Calculated properties

Task: estimate the BEEF-vdW result for an indium substitutional on magnesium (InMg) in MgSn2 (space group R32) (1 in 8) (remark: doubtful).
Answer: near-Fermi-level density of states (DOS, window half-width ≈ 0.4 eV) 0.439 states/eV per atom

Q: What does MS-B86bl give for Fe2Ni3Pt4 (space group Fmm2)?
A: The near-Fermi-level density of states (DOS, window half-width ≈ 0.4 eV) is 0.726 states/eV per atom, the DOS spin polarization near E_F is -38.99 % and the maximum atom-resolved spin moment is 3.177 μB.

Task: estimate the HISS result for a barium substitutional on lanthanum (BaLa) in LaIrAl6 (space group P4/mmm) (1 in 4).
Answer: near-Fermi-level density of states (DOS, window half-width ≈ 0.4 eV) 0.260 states/eV per atom

Q: What does r2SCAN meta-GGA give for neutral hydrogen in an interstitial position (H_i) in La6SiP2Se3 (space group C2/m) (36-atom cell)?
A: The near-Fermi-level density of states (DOS, window half-width ≈ 0.4 eV) is 0.343 states/eV per atom.

Task: estimate the v2-sregTM result for Au4InSn2 (space group Pbam) (remark: doubtful).
Answer: near-Fermi-level density of states (DOS, window half-width ≈ 0.4 eV) 0.318 states/eV per atom

Task: estimate the r2SCAN meta-GGA result for a neutral missing strontium atom (VSr) (3-fold site) in Sr5Pd2Sn (space group Fmmm) (32-atom cell).
Answer: near-Fermi-level density of states (DOS, window half-width ≈ 0.4 eV) 0.496 states/eV per atom

Q: What does rVV10 give for C substituting for Se (next to 1 Ti and 2 Zr) in ZrTiSe4 (space group P2/m) (1 in 16)?
A: The near-Fermi-level density of states (DOS, window half-width ≈ 0.4 eV) is 0.341 states/eV per atom.

Q: What does r2SCAN meta-GGA give for Zr3Ti3Ge2Si (space group P31m)?
A: The near-Fermi-level density of states (DOS, window half-width ≈ 0.4 eV) is 0.651 states/eV per atom.

Task: estimate the r2SCAN+SOC result for a tantalum substitutional on zirconium (TaZr) (site 4 of 6) in Zr10IrSb5 (space group C2) (1 in 20).
Answer: near-Fermi-level density of states (DOS, window half-width ≈ 0.4 eV) 0.705 states/eV per atom

Q: What does WC give for ScMo2Al4 (space group I4/mmm)?
A: The near-Fermi-level density of states (DOS, window half-width ≈ 0.4 eV) is 0.499 states/eV per atom.

Q: What does HSE12s give for Y2Co3Ge (space group P63/mmc)?
A: The near-Fermi-level density of states (DOS, window half-width ≈ 0.4 eV) is 0.601 states/eV per atom.

Q: What does optPBE-vdW give for neutral oxygen in an interstitial position (O_i) in Ta8W (space group I4/mmm) (27-atom cell)?
A: The near-Fermi-level density of states (DOS, window half-width ≈ 0.4 eV) is 1.016 states/eV per atom.

Task: estimate the r2SCAN meta-GGA result for Fe substituting for Mo (site 2 of 2) in Mo3Ru5 (space group P-6m2) (16.7% Fe).
Answer: near-Fermi-level density of states (DOS, window half-width ≈ 0.4 eV) 0.936 states/eV per atom

Task: estimate the HSEsol result for WNi6Ga (space group P4/mmm).
Answer: near-Fermi-level density of states (DOS, window half-width ≈ 0.4 eV) 0.528 states/eV per atom

Task: estimate the HSE06 hybrid DFT result for HfZrTi2As2 (space group Cmcm).
Answer: near-Fermi-level density of states (DOS, window half-width ≈ 0.4 eV) 0.418 states/eV per atom and formation energy referenced to the I4/mmm phases of ZrTiAs and HfTiAs 0.237 meV atom⁻¹

Task: estimate the rev-vdW-DF2 result for a gallium substitutional on boron (GaB) in Mo5B2P (space group Fmmm) (1 in 8).
Answer: near-Fermi-level density of states (DOS, window half-width ≈ 0.4 eV) 0.655 states/eV per atom

Task: estimate the r2SCAN meta-GGA result for a germanium substitutional on copper (GeCu) in B2 PdCu (1 in 16).
Answer: near-Fermi-level density of states (DOS, window half-width ≈ 0.4 eV) 0.535 states/eV per atom

Q: What does r2SCAN meta-GGA give for LaRu (space group P63/mmc) (remark: doubtful)?
A: The near-Fermi-level density of states (DOS, window half-width ≈ 0.4 eV) is 0.522 states/eV per atom.

Task: estimate the r2SCAN+D3(BJ) result for an indium substitutional on silicon (InSi) (site 4 of 7) in GeSi7C7Sn (space group P3m1) (1 in 21).
Answer: near-Fermi-level density of states (DOS, window half-width ≈ 0.4 eV) 0.062 states/eV per atom

Task: estimate the WC result for B2 YAl.
Answer: near-Fermi-level density of states (DOS, window half-width ≈ 0.4 eV) 0.457 states/eV per atom

Q: What does DFT (PBEsol) give for MnAsSe (space group P21/c)?
A: The near-Fermi-level density of states (DOS, window half-width ≈ 0.4 eV) is 0.602 states/eV per atom, the DOS spin polarization near E_F is -57.34 %, the VRH shear modulus G is 87.17 GPa, the E_Hill is 213.1 GPa, the maximum atom-resolved spin moment is 1.109 μB and the Poisson's ratio ν_H in the Hill approximation is 0.222.

Task: estimate the r2SCAN meta-GGA result for a neutral tellurium-on-sulfur antisite (TeS) (next to 2 Mo and 1 Re) in MoReS2Te2 (space group Imm2) (24-atom cell).
Answer: near-Fermi-level density of states (DOS, window half-width ≈ 0.4 eV) 0.417 states/eV per atom

Q: What does TM give for a neutral W vacancy (site 1 of 4) in Ta2W4CN5 (space group P3m1) (48-atom cell)?
A: The near-Fermi-level density of states (DOS, window half-width ≈ 0.4 eV) is 0.316 states/eV per atom.

Task: estimate the optB88-vdW result for Sr2Ag3ZnAl4 (space group P-4m2).
Answer: near-Fermi-level density of states (DOS, window half-width ≈ 0.4 eV) 0.486 states/eV per atom

Task: estimate the OFR2 result for Ag3SiTe4 (space group I-42m).
Answer: near-Fermi-level density of states (DOS, window half-width ≈ 0.4 eV) 0.509 states/eV per atom

Task: estimate the HISS result for Sn5Ge7 (space group Cm).
Answer: near-Fermi-level density of states (DOS, window half-width ≈ 0.4 eV) 0.027 states/eV per atom

Q: What does r2SCAN meta-GGA give for a neutral molybdenum-on-niobium antisite (MoNb) in NbWMo6 (space group P4/mmm) (32-atom cell)?
A: The near-Fermi-level density of states (DOS, window half-width ≈ 0.4 eV) is 0.504 states/eV per atom.

Q: What does HSE06 hybrid DFT give for TaTi9Rh6 (space group Cmmm) (close pair)?
A: The near-Fermi-level density of states (DOS, window half-width ≈ 0.4 eV) is 0.584 states/eV per atom.

Q: What does optPBE-vdW give for a neutral missing strontium atom (VSr) in SrAu4Sb (space group F-43m) (24-atom cell)?
A: The near-Fermi-level density of states (DOS, window half-width ≈ 0.4 eV) is 0.424 states/eV per atom.

Task: estimate the r2SCAN+SOC result for Zr substituting for Hf in HfRu3C (space group Pm-3m) (1 in 8).
Answer: near-Fermi-level density of states (DOS, window half-width ≈ 0.4 eV) 0.302 states/eV per atom

Q: What does DFT (PBEsol) give for VNiGa (space group P63/mmc)?
A: The near-Fermi-level density of states (DOS, window half-width ≈ 0.4 eV) is 1.081 states/eV per atom.

Task: estimate the r2SCAN+D3(BJ) result for a silver substitutional on magnesium (AgMg) in SrMg2Cu2Sn2 (space group R-3m) (1 in 8) (remark: doubtful: this method may have relaxed the cell to another structure than the given one).
Answer: near-Fermi-level density of states (DOS, window half-width ≈ 0.4 eV) 0.233 states/eV per atom